| Crystal | Case | Method | Shortest Zn–Ni interatomic distance involving the solute [angstrom] | Shortest Zn–Al interatomic distance involving the solute [angstrom] | Zinc solute atomic volume from Voronoi analysis [Å3] |
|---|---|---|---|---|---|
| Σ5 (310)[001] symmetric tilt coincidence-site-lattice boundary in CsCl-type NiAl with Zn occupying the Al site | most stable site, one solute atom per 0.78 nm² | DFT-r2SCAN | 2.45 | 2.48 | 13.0 |